DFT results

Formula  Space group  Case  Functional  Remark  Result
monoclinic ordered SrS0.8Se0.2  C2/m, #12  -  GGA-PBEsol  doubtful  electron effective mass m* 0.39 m0
L10 AuCu  P4/mmm  -  r²SCAN+D3(BJ)+SOC  -  mean density of states in a window of roughly ±0.4 eV centred on EF 0.288 states/eV per atom
cubic Fe13 Ge3  Pm-3m, #221  substitutional cobalt on the germanium site, 1/6 substitution  PBEsol+DMFT  -  maximum PM-phase persistent d-shell moment 2.375 Bohr magnetons; max. instantaneous d moment 2.627 Bohr magnetons
orthorhombic Al3 Mo1 Ti2 (100)  Cmmm, #65  4.1 Å thin film  HSE12  -  workfunction 4.4 eV